Simulation summary

r2SCAN+D3(BJ) predicts that RbAg4In6 [P-6m2, No. 187] has a DOS within ~0.4 eV of E_F of 0.305 states/eV per atom.

DFT-LDA gives In_Ag in hcp silver [P63/mmc, No. 194] (In doping level: 6.25%) a DOS within ~0.4 eV of E_F of 0.275 states/eV per atom.

DFT (PBEsol) gives neutral Va_Be in FeSi-type AuBe (32 atoms per supercell) (remark: doubtful: the average over energy may be far from the value at the Fermi level itself, and can even change the other way) a DOS within ~0.4 eV of E_F of 0.274 states/eV per atom.

DFT (r2SCAN) predicts that Ga_Al in Ti2AlN MAX phase (Ga doping level: 12.5%) has a DOS within ~0.4 eV of E_F of 0.424 states/eV per atom.